PBE0-D3(BJ)/SMD//B3LYP-D4 with 12 explicit outer waters run on [Ce(H3SiO4)(H2O)7]3+ = [Ce(H3SiO4)(OH)(H2O)6]2+ + H+ (aqueous), ligand, in any protonation state: silicate (remark: the same calculation in ωB97M-V/SMD missed its lab check; the method's mean absolute error on like measurements is 2.2 log units) finished: pKa value at 25 °C = -1.8
HSE06 (partly with r2SCAN force constants) + T-matrix run on alpha-gallium(III) oxide, W substituting for Ga (W_Ga), charge state +3 (remark: not checked against measurements; the defect's scattering is probably a little low; a charged defect's resonance can depend on the cell's size) finished: first (lowest) phonon-scattering resonance frequency, from phase shifts, whether sharp or broad = 2.7 THz
optB88-vdW//rev-vdW-DF2 run on breakdown of RuCl2(CO)3* into RuCl2(CO)2* and CO* on an Ru(0001) surface carrying a preadsorbed Zn layer of 15.7 atoms per nm², simulation cell of 1.02 nm² in the surface plane (remark: the same calculation in rev-vdW-DF2 missed its lab check on clean surfaces' barriers; it may split as it lands) finished: activation energy from the adsorbed reactant = 1.15 eV
PBEsol on rescaled r2SCAN geometries run on nickel monoaluminide (Pm-3m, No. 221), Cl-O complex (substitutional Cl and off-center substitutional O on two Ni sites), CsCl-type, supercell with 108 lattice sites, 5.27 Å apart after relaxation, sites 4.96 Å apart in the perfect lattice, no host neighbours in common, O next to 4 Al and 1 Ni atoms (remark: not checked against measurements; may include binding to the vacancy beside O; the interaction reaches far, so further shells and periodic images may matter) finished: E_b (positive if bound) = 0.110 eV
transition-state theory on RPBE//r2SCAN+rVV10 run on clean GaP(001)-2×4 with heterodimers, reaction Sb(CH3)3(g) → Sb(CH3)2* + CH3* (dissociative adsorption; Sb(CH3)2 goes to the P atom and CH3 to the Ga atom) at the two atoms of one dimer (bare Ga and bare P), periodic cell with a 2.36 nm² cross section (remark: r2SCAN+rVV10 missed its lab check on barriers) finished: log10 reaction rate (s⁻¹ per free site, from the gas, 1 Torr, 400 °C) = -9.3, log10 reaction rate (s⁻¹ per free site, from the gas, 1 Torr, 550 °C) = -7.1, log10 reaction rate (s⁻¹ per free site, from the gas, 1 Torr, 700 °C) = -5.6, log10 of the rate constant (s⁻¹) for reaction from the adsorbed state at 400 °C = -1.3, log10 of the rate constant (s⁻¹) for reaction from the adsorbed state at 550 °C = 1.3, log10 of the rate constant (s⁻¹) for reaction from the adsorbed state at 700 °C = 3.0
hybrid DFT (HSE06) run on diamond-cubic germanium (Fd-3m, No. 227), Ga–S complex (Ga_Ge–S_Ge), at the measured lattice, charge 0, spin 1/2, about C3v symmetry, nucleus: Ge with 4 Ge at 2.45 Å, 6.11 Å from the atom with the most spin, mean of 6 alike (remark: the cell is far too small for this state; sensitive to the k-mesh; the isotropic part lacks core polarization) finished: ⁷³Ge isotropic HF parameter a = -17.8 MHz, ⁷³Ge anisotropic hf coupling A_aniso (A∥ = A_iso + 2A_aniso) = -0.43 MHz
DFT (PBEsol) run on monolayer AgAlP2Se6 in the CuInP2S6 structure, upward dipole, relaxed starting from a polar structure (remark: not checked against measurements; it has no polar well) finished: unit cell length a = 6.299 angstrom, thickness between the outermost atomic planes = 3.40 angstrom, ΔV (vacuum above minus vacuum below) = 0.000 V
r2SCAN+rVV10 run on β-Si3N4(0001) with 6.0 NH2 and 6.0 NH per nm², reaction N-SiHCl2* + NH2 → N-SiCl2* + NH3 (hydrogen abstraction by a radical; following N-H* + SiHCl3 → N-SiHCl2* + HCl; the grafted Si is bonded to one NH of the surface), 1.50 nm² cell finished: top of the slab's occupied states referenced to vacuum before the step = -4.84 eV, lowest unoccupied energy level of the starting slab with respect to vacuum = -0.80 eV, Δμ_⊥ per cell (TS minus unreacted surface, positive toward vacuum) = 0.20 e Å